Formula; Space group; System; Functional; Theoretical smallest direct gap [eV]; experimental value
ordered CdS₀.₅Se₀.₅; P4̄m2, no. 115; -; DFT (LDA); 0.620; -
MgCdSn₂P₂As₂; P1, no. 1; -; HSEsol; 1.259; -
aluminum selenide; R3̄c, no. 167; -; DFT-PBEsol; 1.390; Al2Se3 (defect wurtzite, P63mc): band gap = 3.1 eV (300 K)
MgGaAlSeSTe₂; P1, no. 1; +0.5% biaxial strain in the (010) plane; hybrid DFT (HSE06); 2.782; -